Simulation summary

Formula; Symmetry; Case; Functional; Result
Pt; Fm-3m; Fe on Pt's site at the coherent twin boundary on (111); DFT (r2SCAN); "magnetic moment of Fe (on the site nearest the fault plane) 3.51 μB; magnetic moment of Fe (far from the fault) 3.51 μB"
AlTi2C; P63/mmc; Fe_i diffusion; RPBE on r2SCAN geometries; magnetic moment of Fe (in the lowest state) 1.72 μB